Computed values

ErZrCo2 intermetallic (Fm-3m, cubic) by DFT (PBEsol) -> crystal density 9.645 g/cm3, mean nearest-neighbour distance 2.761 Å, lattice parameter along the a axis 6.376 Å
zinc orthogermanate (Zn2GeO4) (I-42d, tetragonal) by MACE-MPA-0 (machine-learned potential) -> elastic stiffness c44 57.14 GPa, polycrystalline Poisson's ratio ν (Hill average) 0.348, polycrystalline longitudinal elastic wave velocity vl 5.742 km/s, polycrystalline transverse sound velocity 2.772 km/s, Debye temperature from elastic constants 398.1 K